Simulation summary

Calculations on the neutral point defect V_In (site 2 of 2) in In4GaAlN6 (space group R3) (24-site supercell) with DFT (PBEsol) yield a total magnetic moment per cell of 2.999 μB and a maximum site-projected spin moment of 0.522 μB.

With hybrid DFT (HSE06), we obtain for a (110) surface slab of TaNi2Al (thickness ~13 Å, Pt replacing the outermost Ni atoms) a work function of 4.61 eV.

Calculations on vacancy-ordered double perovskite cesium tin(IV) bromide(111) (18.7 Å thick film) with DFT (LDA) yield a computed bandgap energy of 1.37 eV.

With r²SCAN+rVV10, we obtain for Ca2MgPAs (space group Cmc21) a harmonic average of the effective mass of holes over crystal directions of 2.215 mₑ.

With DFT (PBEsol), we obtain for the (110) surface of ScCuSnS3 (space group Cmc21) (7.2 Å film) an ionization energy of 5.16 eV.

With hybrid DFT (HSE06), we obtain for the neutral point defect Hg_Mg in MgHgZn2Te4 (space group P3m1) (32-site supercell) a computed widest gap in the density of states around EF of 1.234 eV and a computed energy gap between occupied and unoccupied states of 1.234 eV.

With hybrid DFT (HSE06), we obtain for Cd2HgSeTe2 (space group I-4m2) a computed bandgap energy of 0.77 eV.

With rSCAN, we obtain for the (10-10) surface of PbSnSSe (space group R-3m) (4.8 Å film) (remark: doubtful: a label or description may not fit the structure that was computed) an ionization energy of 5.03 eV.

With DFT (r2SCAN), we obtain for the neutral point defect H_i in bixbyite dimanganese trioxide (space group Ia-3) (40-site supercell) a largest displacement of a host atom of 0.111 Å.

Calculations on Ba2TeH2(100) (space group I4/mmm) (13.0 Å thick film) with DFT (PBEsol) yield an ionization energy of 2.35 eV.

Calculations on Pt4AgZn5(101) (space group P4/mmm) (8.4 Å thick film) with DFT (LDA) yield a work function of 4.42 eV.

Calculations on AuSn5Sb4(100) (space group I4/mmm) (6.4 Å thick film) with r²SCAN+SOC (remark: doubtful: it includes the strain energy of another functional's geometry) yield a surface energy σ of 0.48 J m⁻².